{"compound": "CaO4Zn3", "space_group": "Amm2, no. 38", "method": "GGA-PBEsol", "average volume per atom [Å³ per atom]": 13.6}
{"compound": "Ge3Si2Sn7", "space_group": "P3m1, no. 156", "system": "uniaxial strain ∥ [1-100]: -1.6%", "method": "PET-MAD-S 1.6+D3(BJ) (machine-learned potential)", "average volume per atom [Å³ per atom]": 28.9}
{"compound": "MoS6W", "space_group": "P4/mmm, no. 123", "method": "PET-MAD-S 1.6 (machine-learned potential)", "average volume per atom [Å³ per atom]": 25.4}
{"compound": "AsCdClZn", "space_group": "P3m1, no. 156", "method": "optB88-vdW", "average volume per atom [Å³ per atom]": 27.3}